{"compound": "MgPd2Sb", "space_group": "Immm", "method": "BLYP", "near-Fermi-level density of states (DOS, window half-width ≈ 0.4 eV) [states/eV per atom]": 0.341}
{"compound": "VAu3", "space_group": "R-3m", "method": "GGA-PBEsol", "near-Fermi-level density of states (DOS, window half-width ≈ 0.4 eV) [states/eV per atom]": 1.011, "electron spin polarization in an energy window around E_F [%]": 54.18, "largest local spin magnetic moment μ_spin [μB]": 2.638}
{"compound": "ordered Hf0.5Zr0.5V5", "space_group": "C2/m", "system": "+0.8% equibiaxial strain in (001)", "method": "DFT-LDA", "near-Fermi-level density of states (DOS, window half-width ≈ 0.4 eV) [states/eV per atom]": 1.646}
{"compound": "HfPt2Ni", "space_group": "P4/mmm", "method": "LAK", "near-Fermi-level density of states (DOS, window half-width ≈ 0.4 eV) [states/eV per atom]": 0.213}
{"compound": "MgScPt", "space_group": "P21/m", "method": "HISS+SOC", "near-Fermi-level density of states (DOS, window half-width ≈ 0.4 eV) [states/eV per atom]": 0.425}
{"compound": "ordered Ba0.5Ca0.5AgSn", "space_group": "C2", "method": "r²SCAN", "near-Fermi-level density of states (DOS, window half-width ≈ 0.4 eV) [states/eV per atom]": 0.285, "maximum zone-centre phonon frequency ω_max of the modelled cell [cm^-1]": 164.6, "E_mix (ref. BaAgSn and CaAgSn, both Imm2) [meV atom⁻¹]": 13.19}
{"compound": "Y3GaSe2", "space_group": "C2/m", "method": "WC", "near-Fermi-level density of states (DOS, window half-width ≈ 0.4 eV) [states/eV per atom]": 0.290}
{"compound": "TaRh2Al3", "space_group": "P4/mmm", "method": "SCAN", "near-Fermi-level density of states (DOS, window half-width ≈ 0.4 eV) [states/eV per atom]": 0.322}
{"compound": "Lu6In3PN2", "space_group": "C2/m", "method": "GGA-PBEsol", "near-Fermi-level density of states (DOS, window half-width ≈ 0.4 eV) [states/eV per atom]": 0.405, "Hill-averaged shear modulus G_H [GPa]": 52.96, "VRH-averaged elastic modulus E [GPa]": 132.3, "Poisson's ratio (Hill)": 0.249, "speed of sound (longitudinal, polycrystalline) [km/s]": 3.996, "v_t (polycrystal) [km/s]": 2.311}
{"compound": "Ca2Cu2Ga", "space_group": "C2/m", "method": "r2SCAN+D4+SOC", "near-Fermi-level density of states (DOS, window half-width ≈ 0.4 eV) [states/eV per atom]": 0.471}
{"compound": "TiSe", "space_group": "Pnma", "method": "optB86b-vdW", "near-Fermi-level density of states (DOS, window half-width ≈ 0.4 eV) [states/eV per atom]": 0.641}
{"compound": "ordered AgCuAl3.5In0.5", "space_group": "Fmm2", "method": "HSE", "near-Fermi-level density of states (DOS, window half-width ≈ 0.4 eV) [states/eV per atom]": 0.237, "maximum zone-centre phonon frequency ω_max of the modelled cell [cm^-1]": 305.5, "E_mix (ref. AgCuIn4 and AgCuAl4, both P4/mmm) [meV atom⁻¹]": 25.16}
{"compound": "ordered CaMgSi0.5Ge2.5", "space_group": "Pm", "method": "r2SCAN+D3(BJ)", "near-Fermi-level density of states (DOS, window half-width ≈ 0.4 eV) [states/eV per atom]": 0.192, "E_mix (ref. CaMgSi3 and CaMgGe3, both Pmn21) [meV atom⁻¹]": -19.12}
{"compound": "ordered WTiS3.5Se0.5", "space_group": "P3m1", "method": "TM", "near-Fermi-level density of states (DOS, window half-width ≈ 0.4 eV) [states/eV per atom]": 0.262}
{"compound": "TiV3Mo2Ru2N4", "space_group": "C2", "method": "TPSS", "near-Fermi-level density of states (DOS, window half-width ≈ 0.4 eV) [states/eV per atom]": 0.669}
{"compound": "Li3Y6Al2In", "space_group": "Immm", "method": "GGA-PBEsol", "near-Fermi-level density of states (DOS, window half-width ≈ 0.4 eV) [states/eV per atom]": 0.832, "Hill-averaged shear modulus G_H [GPa]": 33.18, "VRH-averaged elastic modulus E [GPa]": 82.23, "Poisson's ratio (Hill)": 0.239, "speed of sound (longitudinal, polycrystalline) [km/s]": 4.822, "v_t (polycrystal) [km/s]": 2.823}
{"compound": "ZrCuSi", "space_group": "P-6m2", "method": "rev-vdW-DF2", "near-Fermi-level density of states (DOS, window half-width ≈ 0.4 eV) [states/eV per atom]": 0.577}
{"compound": "HfV2N3", "space_group": "P-6m2", "method": "GGA-PBEsol", "near-Fermi-level density of states (DOS, window half-width ≈ 0.4 eV) [states/eV per atom]": 0.411}
{"compound": "Ti3FeIrGa3", "space_group": "P-6", "method": "GGA-PBEsol", "near-Fermi-level density of states (DOS, window half-width ≈ 0.4 eV) [states/eV per atom]": 0.561, "Hill-averaged shear modulus G_H [GPa]": 76.99, "VRH-averaged elastic modulus E [GPa]": 198.7, "maximum zone-centre phonon frequency ω_max of the modelled cell [cm^-1]": 302.5, "E_mix (ref. Ti3Ir2Ga3 and Ti3Fe2Ga3, both P-62m) [meV atom⁻¹]": -12.26, "Poisson's ratio (Hill)": 0.290}
{"compound": "ordered In1.5Ga1.5NPAs", "space_group": "P1", "method": "GGA-PBEsol", "near-Fermi-level density of states (DOS, window half-width ≈ 0.4 eV) [states/eV per atom]": 0.089, "Hill-averaged shear modulus G_H [GPa]": 40.30, "VRH-averaged elastic modulus E [GPa]": 104.1, "maximum zone-centre phonon frequency ω_max of the modelled cell [cm^-1]": 537.3, "E_mix (ref. Ga3NPAs and In3NPAs, both Cm) [meV atom⁻¹]": 54.20, "Poisson's ratio (Hill)": 0.292}
{"compound": "Nb6C2N", "space_group": "P312", "method": "optB88-vdW", "near-Fermi-level density of states (DOS, window half-width ≈ 0.4 eV) [states/eV per atom]": 0.433, "E_mix (ref. Nb2N and Nb2C, both P-31m) [meV atom⁻¹]": -11.03}
{"compound": "ordered TaTe1.5Se0.5", "space_group": "P-3m1", "method": "optB86b-vdW", "near-Fermi-level density of states (DOS, window half-width ≈ 0.4 eV) [states/eV per atom]": 0.545}
{"compound": "Ta6Cd3Ag", "space_group": "Amm2", "method": "DFT-LDA", "near-Fermi-level density of states (DOS, window half-width ≈ 0.4 eV) [states/eV per atom]": 0.574}
{"compound": "Sr2Ir2InSi", "space_group": "P4mm", "method": "optB88-vdW", "near-Fermi-level density of states (DOS, window half-width ≈ 0.4 eV) [states/eV per atom]": 0.454}